Computed values

r2SCAN with semicore states run on low-density non-crystalline InGaZnO4 (mass density 5.53 g/cm³), O atom (bonded to 1 In and 2 Ga at 1.86 to 2.13 Å), quenched, defect-free, sample ID 3 (remark: such values missed their lab check; a learned potential made the glass) finished: C_Q (e²qQ/h) of ¹⁷O = 6.44 MHz